Task: estimate the r2SCAN+rVV10 result for wurtzite GaN alloyed with Be and Hf at 25% and 25% of the cation sites, respectively (zero pressure, single Ga$_{24}$Be$_{12}$Hf$_{12}$N$_{48}$ SQS realization, lowest switching path found with all atoms free to move independently, 48 f.u.).
Answer: transition-state cell volume normalized per cation site 22.73 Å³, saddle-point c/a ratio 1.532 and computed band gap (at the transition state) 2.5 eV

Q: What does r2SCAN+rVV10 give for ZrO$_{2}$ (polar orthorhombic, No. 29) doped with Ge and Ti on 6.25% and 6.25% of the cation sites respectively (zero pressure, single Zr$_{28}$Ge$_{2}$Ti$_{2}$O$_{64}$ SQS realization, lowest switching path found with all atoms free to move independently, 32 f.u.) (remark: the polar phase is strongly distorted)?
A: The transition-state cell volume normalized per cation site is 33.84 Å³ and the computed band gap (at the transition state) is 3.6 eV.

Task: estimate the r2SCAN+rVV10 result for ZrO$_{2}$:La (Pca2₁, 6.25% cation-site substitution, 1.56% of O sites vacant for charge balance) (in-plane cell vectors of the polar phase's (111) plane scaled by -2% biaxial strain, own orientation of lowest energy, one special quasi-random Zr$_{30}$La$_{2}$O$_{63}$ cell).
Answer: crystal volume per cation-sublattice site 33.99 Å³ and σ$_{∥}$ (mean in-plane stress, tensile positive) -6.8 GPa

Task: estimate the r2SCAN+rVV10 result for ZrO$_{2}$ (polar orthorhombic, No. 29) doped with La and Mo on 12.5% and 6.25% of the cation sites respectively (σ = 0, Zr$_{26}$La$_{4}$Mo$_{2}$O$_{64}$ SQS (one configuration), homogeneous P reversal through P4_2/nmc) (remark: the tetragonal structure is distorted).
Answer: transition-state cell volume normalized per cation site 35.77 Å³ and computed band gap (at the transition state) 2.3 eV

Task: estimate the r2SCAN+rVV10 result for antipolar orthorhombic (Pbca) HfO2 with Sc on 6.25% of the cation sites and compensating vacancies on 1.56% of the O sites (clamped to the polar phase's (111) plane at +2% biaxial strain, in its own lowest orientation, one quasi-random Hf30Sc2O63 cell).
Answer: crystal volume per cation-sublattice site 33.82 Å³ and σ$_{∥}$ (mean in-plane stress, tensile positive) 8.6 GPa

Task: estimate the r2SCAN+rVV10 result for non-polar orthorhombic (Pbcn) Hf0.75Zr0.25O2 with Ba on 3.12% of the cation sites and compensating vacancies on 1.56% of the O sites (stress-free, one quasi-random Hf23Zr8BaO63 cell).
Answer: crystal volume per cation-sublattice site 36.52 Å³

Q: What does r2SCAN+rVV10 give for zinc blende AlN co-doped with 12.5% Ca and 12.5% Sn on the cation sites (fully relaxed Al$_{36}$Ca$_{6}$Sn$_{6}$N$_{48}$ supercell, one special quasi-random structure)?
A: The crystal volume per cation-sublattice site is 23.36 Å³.

Task: estimate the r2SCAN+rVV10 result for indium-doped wurtzite GaN (16.7% of cation sites) ((0001) film, 0% biaxial strain, Ga$_{40}$In$_{8}$N$_{48}$ SQS cell, homogeneous polarization switching via the h-BN-like structure).
Answer: transition-state cell volume normalized per cation site 23.48 Å³, saddle-point c/a ratio 1.600 and computed band gap (at the transition state) 2.0 eV

Q: What does r2SCAN+rVV10 give for wurtzite AlN alloyed with Mg and Hf at 8.33% and 8.33% of the cation sites, respectively ((0001) film, ε$_{xx}$ = ε$_{yy}$ = -2%, single SQS cell (Al$_{40}$Mg$_{4}$Hf$_{4}$N$_{48}$), lowest unconstrained switching pathway found, 48 f.u. switched)?
A: The transition-state cell volume normalized per cation site is 21.60 Å³, the saddle-point c/a ratio is 1.662 and the computed band gap (at the transition state) is 2.9 eV.

Q: What does r2SCAN+rVV10 give for zinc blende Al$_{0.75}$Sc$_{0.25}$N co-doped with 8.33% Ca and 8.33% Hf on the cation sites (fully relaxed Al$_{28}$Sc$_{12}$Hf$_{4}$Ca$_{4}$N$_{48}$ supercell, one special quasi-random structure)?
A: The crystal volume per cation-sublattice site is 24.44 Å³.